Computed values

With RPBE//r²SCAN+rVV10, we obtain for the reaction O-Ni(dmap)* + H2O → O-Ni(OH)* + Hdmap (co-reactant's ligand exchange; following O-H* + Ni(dmap)2 → O-Ni(dmap)* + Hdmap; the grafted Ni is bonded to one O of the surface; dmap = 1-dimethylamino-2-propoxo) on α-cristobalite SiO2(101) with 4.9 single Si-OH groups per nm² (1.63 nm² cell) (remark: not checked against measurements; the reference surface isn't in its lowest form; the reference surface relaxed to a lower form) an adsorption energy before reaction (negative if bound) of -0.35 eV, an energy of reaction between isolated reactants and isolated products of 0.41 eV, a reaction energy excluding product desorption (separated reactants to adsorbed products) of 0.27 eV and an energy of desorption of the gaseous product of 0.14 eV. With RPBE on r²SCAN geometries, we obtain for the recoil ejection of Hf from the surface of monoclinic HfO2(001) after amination, with bridging NH2 (3.8 per nm²) and bridging OH (3.8 per nm²) (kick along the outward normal to the Hf atom, which has 5 Hf-O and 1 Hf-N bonds to the surface and lies 2.15 Å below the highest atom, 1.06 nm² cell at 0 K) (remark: not checked against measurements) an E_removal (neutral Hf to infinite separation, unrelaxed) of 21.19 eV.